{"formula": "ScMo2N3", "sg": "P63/mmc, #194", "case": "along: 0 0 1", "xc": "r2SCAN", "c-axis ideal tensile strength σ_ideal [GPa]": 46.9, "ε at σ_max in tension [%]": 20}